Simulation summary

Compound; Symmetry; System; Functional; Remark; Result
Zn2CdTe3; #20; (100) biaxial strain, ε∥ = +2.25%, ε⊥ = 0; r2SCAN meta-GGA; -; "hole effective mass mh* harmonically averaged over directions 0.238 m₀; strain energy per atom 8.558 meV atom⁻¹; average in-plane stress (tensile positive) 2.041 GPa"
MnFeNi; Imm2; -; MEAM (force field); -; bulk elastic modulus 164 GPa
CdPbS2; #140; at p = 4.5 GPa; r2SCAN meta-GGA; -; computed bandgap 0.23 eV
Pb2KBr5; #140; -; DFT (PBE); -; volume per atom 33.8 Å3/atom
BaSrZr2O6; P4/mmm; +1.5% biaxial strain in the (001) plane; LAK; -; computed direct band gap 4.078 eV
IrVSi2; #26; ε_biax = -2% in the (001) plane; PET-MAD-S 1.6 (machine-learned potential); -; "strain energy per atom 5.908 meV atom⁻¹; average in-plane stress (tensile positive) -2.977 GPa"
VTaN2; #123; -; optB88-vdW; doubtful; mean Fermi speed 4.569 10⁵ m/s
Ni2Pt; #71; -2% strain applied along the [100] axis; optB86b-vdW; -; magnetic moment per atom 0.54 μB per atom
GaBiO3; #161; ε_biax = -0.75% in the (0001) plane; DFT (PBEsol); -; out-of-plane strain normal to (0001) 0.487 %
GaGeTe; -; sheet; HSE06+D3(BJ); -; EA 3.99 eV
hexagonal copper monoselenide; -; -; r²SCAN+D4; -; computed bandgap 0.00 eV
Zn2SSe; #156; ε_biax = +1% in the (0001) plane; Stillinger-Weber (force field); -; volume per atom 21.6 Å3/atom
PbF4 (lead tetrafluoride); -; 2D sheet; DFT-LDA; -; CBM effective mass 1.07 m₀
HfCaH6; #12; -; DFT-LDA; -; computed bandgap 0.00 eV
Hf2Si3C4Ge; #160; ε_biax = +1.5% in the (0001) plane; rev-vdW-DF2; -; computed bandgap 0.00 eV
Sb2Se2Te; -; 2D sheet; DFT (PBEsol); -; ionisation energy 5.43 eV